DFT results

Within rev-vdW-DF2, the reaction Rh(CH3CH(CH2)CH3)F* → Rh(CH3CH(CH2)CH3)* + F* on Al/Rh-terminated RhAl(110) is found to have a Rh-F distance in the transition state (breaking bond) of 2.76 Å, a magnitude of the transition state's imaginary frequency (rigid slab) of 116 cm-1, a net Bader charge on the adsorbate in the transition state of -1.39 e and a zero-point correction to the forward barrier of 0.01 eV.
the reaction RhF4* → RhF3* + F* on Rh(111) was studied in rev-vdW-DF2, where its Rh-F distance in the transition state (breaking bond) equals 2.50 Å, its magnitude of the transition state's imaginary frequency (rigid slab) equals 141 cm-1, its net Bader charge on the adsorbate in the transition state equals -1.22 e and its zero-point correction to the forward barrier equals -0.02 eV.